CsRbKBi [F-43m, cubic] by r2SCAN+rVV10 shifted to the HSE06 gap -> refractive index at long wavelengths 2.77, electronic permittivity 7.65, refractive index at 589 nm 3.38, onset of direct absorption at 1 per μm 1.09 eV, computed onset above band gap 0.05 eV, onset of direct absorption at 10 per μm 1.75 eV
FrLa(CO$_3$)$_2$ [C2/c, monoclinic] by r2SCAN shifted to the HSE06 gap -> refractive index at long wavelengths 1.68, electronic permittivity 2.82, refractive index at 589 nm 1.70, birefringence at long wavelengths 0.093, birefringence at 589 nm 0.097, Abbe number 55
ZnAl$_2$S$_4$ [Pm, monoclinic] by r2SCAN shifted to the HSE06 gap -> refractive index at long wavelengths 2.20, electronic permittivity 4.84, refractive index at 589 nm 2.27, birefringence at long wavelengths 0.063, birefringence at 589 nm 0.074, Abbe number 23
RbTl$_3$In$_2$Br$_6$ [C2/m, monoclinic] by r2SCAN+rVV10 shifted to the HSE06 gap -> refractive index at long wavelengths 2.17, electronic permittivity 4.70, refractive index at 589 nm 2.32, birefringence at long wavelengths 0.002, birefringence at 589 nm 0.005, onset of direct absorption at 1 per μm 2.70 eV
RbSeO3F [Pnma] by r2SCAN shifted to the HSE06 gap -> refractive index at long wavelengths 1.58, electronic permittivity 2.50, refractive index at 589 nm 1.60, birefringence at long wavelengths 0.055, birefringence at 589 nm 0.058, Abbe number 56
CsCdPuSe3 [Cmcm] by r2SCAN+rVV10 shifted to the HSE06 gap -> refractive index at long wavelengths 2.22, electronic permittivity 4.91, refractive index at 589 nm 2.33, birefringence at long wavelengths 0.149, birefringence at 589 nm 0.218, onset of direct absorption at 1 per μm 2.73 eV
monoclinic CsHSO₄ by r2SCAN shifted to the HSE06 gap -> refractive index at long wavelengths 1.54, electronic permittivity 2.37, refractive index at 589 nm 1.55, birefringence at long wavelengths 0.043, birefringence at 589 nm 0.044, Abbe number 81
LaGdZn$_2$Sb$_2$O$_2$ [P4mm, tetragonal] by r2SCAN shifted to the HSE06 gap -> refractive index at long wavelengths 3.25, electronic permittivity 10.6, refractive index at 589 nm 3.75, birefringence at long wavelengths 0.139, birefringence at 589 nm 0.186, onset of direct absorption at 1 per μm 1.83 eV
KLiPu$_2$S$_4$ [Cmcm, orthorhombic] by r2SCAN shifted to the HSE06 gap -> refractive index at long wavelengths 2.39, electronic permittivity 5.73, refractive index at 589 nm 2.42, birefringence at long wavelengths 0.166, birefringence at 589 nm 0.118, onset of direct absorption at 1 per μm 1.67 eV
MgFeCl$_5$ [C2/c, monoclinic] by r2SCAN+U+rVV10 shifted to the HSE06 gap -> refractive index at long wavelengths 1.81, electronic permittivity 3.28, refractive index at 589 nm 1.90, birefringence at long wavelengths 0.039, birefringence at 589 nm 0.052, Abbe number 10
Ca(XeF$_2$)$_4$(AsF$_6$)$_2$ [P2$_1$, monoclinic] by r2SCAN+rVV10 shifted to the HSE06 gap -> refractive index at long wavelengths 1.55, electronic permittivity 2.41, refractive index at 589 nm 1.57, birefringence at long wavelengths 0.068, birefringence at 589 nm 0.073, Abbe number 43
AuSnPSe$_3$ [P-1, triclinic] by r2SCAN+rVV10 shifted to the HSE06 gap -> refractive index at long wavelengths 3.36, electronic permittivity 11.3, refractive index at 589 nm 4.46, birefringence at long wavelengths 0.595, birefringence at 589 nm 1.530, onset of direct absorption at 1 per μm 1.48 eV